When palladium on the silicon site (PdSi) in low quartz (silicon(IV) oxide) (net spin 1 μB at charge -1 and 0 μB at charge -2, in a metastable form at charge -1) is calculated with HSE06 (remark: a lower state was found), the charge-state transition level (2-/-) referenced to the VBM is 4.97 eV and the charge-state transition level (2-/-) under the CBM is 2.85 eV.
When the gas-phase reaction AlH2Et → AlH3 + C2H4 is calculated with ωB97M(2)//PBE0-D3(BJ) (remark: not checked against measurements), the reaction enthalpy at 298 K is 120.1 kJ/mol.
When the gas-phase reaction Al(CH3)2Cp → Al(CH3)2 + Cp is calculated with r²SCAN-D4//PBE0-D3(BJ) (remark: not checked against measurements), the reaction enthalpy at 298 K is 318.4 kJ/mol.
We ran rev-vdW-DF2 on SiCl<sub>2</sub>CH<sub>2</sub>CHCH<sub>2</sub>* → CH<sub>2</sub>CHCH<sub>2</sub>* + SiCl<sub>2</sub>* over the Si-terminated (011) facet of IrSi (b < a < c) (remark: not checked against measurements) and found that its reaction energy relative to isolated adsorbed species, without coadsorbate interactions is -0.30 eV.
We ran PBEsol ΔSCF on HSE06 geometries on a Si atom (bonded to 3 O at 1.62 to 1.64 Å and 1 C at 1.87 Å; 3.2 Å from the defect's centre; 1.2 Å into the amorphous SiO2 from the interface at the C face (000-1) of 4H-SiC) at interstitial H (charge 0; spin moment 1 μB; 0.3 Å into the amorphous SiO2 from the interface at the C face (000-1) of 4H-SiC) in a stack of SiO2 on the polar faces of 4H-SiC (remark: atoms' shifts narrowly missed their lab check; one small model of the interface; the mean of any spin-split line; the frozen core made Si's shifts 12% too large in test molecules; includes this model's interface dipole) and found that its ΔBE(Si 2p) vs. the interior average of defect-free 4H-SiC is 1.75 eV.
When aluminum on the indium site (AlIn) in wurtzite indium mononitride (neutral) is calculated with HSE06, the on-site IFC of Al (isotropic) is 16.4 eV/Å².
When cadmium on the silicon site (CdSi) in 4H-carborundum (on the hexagonal site of Si, net spin 2 μB at charge 0 and 1 μB at charge -1) is calculated with HSE06 (remark: such values missed their lab check), the reorganization energy in charge state 0, from the optimized geometry of charge state -1 is 0.28 eV, the Huang–Rhys factor in charge state 0, starting from the geometry of charge state -1 is 5.1, the effective phonon energy ħΩ in charge state 0, along the 0/-1 configuration coordinate is 45 meV, the reorganization energy in charge state -1, from the optimized geometry of charge state 0 is 0.31 eV, the Huang–Rhys factor in charge state -1, starting from the geometry of charge state 0 is 5.0 and the effective phonon energy ħΩ in charge state -1, along the 0/-1 configuration coordinate is 52 meV.
We ran HSE06 on r²SCAN geometries on one Zn interstitial in porous carbon-doped oxide (SiCOH) with a methyl-to-Si ratio of 2/3 (charge +1, Fermi level at mid-gap, mean over cells' lowest sites) (remark: not checked against measurements; the glass is a bond-switching model) and found that its solution energy with a gas-phase Zn atom as reference is 0.98 eV.
When wurtzite Al0.67Sc0.33N with Y on 8.33% of the cation sites (stress-free, one quasi-random Al28Sc16Y4N48 cell, uniform polarization reversal through the layered hexagonal structure) is calculated with PBEsol, the P<sub>s</sub> = ΔP/2 along the c axis is 98.6 μC/cm².
We ran ωB97M-V//ωB97X-D3(BJ) on the gas-phase dissociative ionization e⁻ + HfF4(NCMe) → HfF3(NCMe) + F⁺ + 2 e⁻ (NCMe: acetonitrile) (remark: not checked against measurements) and found that its minimum energy thermochemically required for the reaction at 0 K is 24.02 eV.
When a surface Ru atom (bonded to 6 Al and 4 Ru, and to F of the adsorbate; level with the adsorbate-free surface's top heavy atom) beside intact adsorbed MoF6 on clean RuAl(110) (coverage 1.00 per nm²) is calculated with r²SCAN+rVV10 (remark: partly dissociated, with a bond stretched by over 18%; at best metastable, as a reacted form is lower), the minimum bond distance r<sub>min</sub>(Ru–Al) is 2.56 Å, the longest Ru–Al bond is 2.63 Å, the length of the shortest ruthenium–ruthenium bond is 2.96 Å, the longest Ru–Ru bond length is 3.00 Å and the r(Ru_surf–F_ads) is 2.25 Å.
When an O atom (of a hydroxyl; neighbours Zn at 2.03 Å (which has 4 O), In at 2.19 Å (5 O), Zn at 2.42 Å (5 O); H at 0.977 Å; 0.98 Å from the defect) at interstitial H (charge +1; as a hydroxyl; nearest metals Ga at 2.3 Å, Zn at 2.5 Å, Zn at 2.5 Å, In at 2.6 Å and Zn at 2.7 Å) in amorphous-phase InGaZnO<sub>4</sub> is calculated with LAK ΔSCF on r²SCAN geometries (remark: a learned potential made the glass; without the cell's charged background, about 0.2 eV higher per unit of positive charge), the O 1s XPS binding energy shift vs. the mean over O atoms in the defect-free film is 1.59 eV.
When the TiC(100)-supported Rh_2 cluster (bare support) (lowest form found, unreacted with the surface) is calculated with r²SCAN+rVV10 (remark: this method missed its lab check), the energy per atom to break the cluster up completely into isolated adatoms on the surface is 0.39 eV, the detachment energy of one atom to an isolated adatom is 0.77 eV, the E/atom above the bulk metal is 1.24 eV and the binding energy per atom relative to free atoms (positive = bound) is 4.54 eV.
We ran r²SCAN-D4//PBE0-D3(BJ) on the gas-phase reaction ZrCp2Cl2 + H2O → ZrCpCl2(OH) + CpH (remark: not checked against measurements) and found that its reaction enthalpy at 298 K is 18.2 kJ/mol.
We ran r2SCAN on polar orthorhombic (Pca21) ZrO2 with Y on 6.25% of the cation sites and compensating vacancies on 1.56% of the O sites (stress-free, one quasi-random Zr30Y2O63 cell, uniform polarization reversal through the tetragonal structure) (remark: not checked against measurements) and found that its energy barrier for polarization reversal is 30.8 meV per formula unit and its energy of the polarization-reversed state with respect to the starting state, for a fixed dopant arrangement is 14.0 meV per formula unit.
We ran r²SCAN-D4//ωB97X-D3(BJ) on the gas-phase dissociative ionization e⁻ + HfCp2Br2 → HfCp2Br + Br⁺ + 2 e⁻ (remark: not checked against measurements) and found that its minimum energy thermochemically required for the reaction at 0 K is 15.74 eV.
When Se on As's site in cubic BAs (F-43m) is calculated with HSE06, the closest selenium–boron distance, charge state 0 is 2.12 Å and the off-center displacement of Se (charge state 0) is 0.02 Å.
We ran r²SCAN+rVV10 on r²SCAN geometries on aluminum interstitial in amorphous HfSiO<sub>4</sub> (Fermi level at mid-gap) (remark: not checked against measurements; a learned potential made the glass) and found that its stable charge state q is 3 e.
When acid attack by aqueous H<sub>3</sub>O⁺ on the silicon nitride model cluster Si(NH<sub>2</sub>)(OH)<sub>2</sub>-NHSiH<sub>3</sub> with hydrolysis of its Si–N bond (3 further explicit waters, etchant at 1 mol/L, associative path) is calculated with ωB97M-V/SMD//B3LYP-D4 (remark: this method missed its lab check), the electronic complexation energy (reactant complex minus separated reactants) is -87.6 kJ/mol, the electronic energy of the first saddle point (Si–O bond formation) measured from the separated reactants is -69.3 kJ/mol, the electronic energy of intermediate 1 (adduct) referenced to the infinitely separated reactants is -93.1 kJ/mol, the electronic energy change from the isolated reactants to transition state 2 (hydrogen transfer) is -79.7 kJ/mol, the E<sub>elec</sub> rel. to isolated reactants (2nd intermediate, adduct) is -81.8 kJ/mol and the ΔE(TS3, H transfer) relative to isolated reactants is -77.0 kJ/mol.
We ran harmonic transition-state theory on rev-vdW-DF2 on dissociation of adsorbed SiCl<sub>2</sub>OH into SiClOH* and Cl* on Si-terminated Mo<sub>3</sub>Si(110) (remark: this method missed its lab check on barriers) and found that its decadic logarithm of the forward rate coefficient in s⁻¹ at 200 °C is 9.2, its decadic logarithm of the forward rate coefficient in s⁻¹ at 300 °C is 9.7, its decadic logarithm of the forward rate coefficient in s⁻¹ at 400 °C is 10.1 and its log₁₀(k_−1/s⁻¹), reverse step, per site with θ = 1 for each reacting adsorbate, T = 300 °C is 11.4.
When Si<sub>2</sub>Cl<sub>6</sub> adsorbed on the bare (0001) facet of Ru (coverage 0.99 per nm², reacted: split into SiCl (on Ru), 3 × Cl (on Ru) and SiCl2 (on Ru), 1 Si-Si and 3 Si-Cl bonds opened) is calculated with r²SCAN+rVV10 (remark: this method missed its lab check; other products may be lower), the reactive adsorption energy E<sub>ads</sub> vs. gas-phase adsorbate (more negative = stronger binding) is -6.68 eV.
We ran r²SCAN+rVV10//rev-vdW-DF2 on CH<sub>3</sub>C(O)<sub>2</sub>N* → CH<sub>3</sub>C(O)O* + N* on Cu(111) (remark: not checked against measurements) and found that its reaction energy relative to isolated adsorbed species, without coadsorbate interactions is -0.82 eV.
When a single gas-phase pair of neutral Se and Mo atoms (lowest electronic state found, head-on collision, by centre-of-mass energy) is calculated with scalar-relativistic Hartree-Fock (remark: not checked against measurements), the distance of closest approach r<sub>0</sub> at E = 1 eV is 2.006 Å, the distance of closest approach r<sub>0</sub> at E = 3 eV is 1.878 Å, the distance of closest approach r<sub>0</sub> at E = 10 eV is 1.665 Å, the distance of closest approach r<sub>0</sub> at E = 30 eV is 1.424 Å, the distance of closest approach r<sub>0</sub> at E = 100 eV is 1.138 Å and the distance of closest approach r<sub>0</sub> at E = 300 eV is 0.876 Å.
We ran LDA on wurtzite-structure ZnO with 50% of its cation sites occupied by Mg ((0001) film at +2% biaxial strain, one quasi-random Zn24Mg24O48 cell) (remark: not checked against measurements) and found that its k_t² is 30.4 %.